DFT results

* gallium arsenide (GaAs), Sn replacing As: HSE06 hybrid DFT distance from the Sn atom to its nearest neighbour, Ga (charge 0) 2.53 Å, displacement of the Sn atom from the lattice site (charge 0) 0.03 Å